- a single Ru adatom on Cu(111) with Ir in a quarter of its top layer: transition-state theory on r2SCAN+rVV10 (remark: not checked against measurements; the added element's arrangement is assumed) single-path hopping rate in the most favourable direction at 25 °C 57 s⁻¹, single-path hopping rate in the most favourable direction at 100 °C 7400 s⁻¹, single-path hopping rate in the most favourable direction at 250 °C 1.9e+06 s⁻¹, single-path hopping rate in the most favourable direction at 400 °C 4.1e+07 s⁻¹
- a single W adatom on Ru(0001) with Ta in a quarter of its top layer: transition-state theory on PBEsol with r2SCAN+rVV10's prefactor (remark: not checked against measurements; the added element's arrangement is assumed) single-path hopping rate in the most favourable direction at 25 °C 5.3e-17 s⁻¹, single-path hopping rate in the most favourable direction at 100 °C 3.1e-11 s⁻¹, single-path hopping rate in the most favourable direction at 250 °C 0.00012 s⁻¹, single-path hopping rate in the most favourable direction at 400 °C 0.54 s⁻¹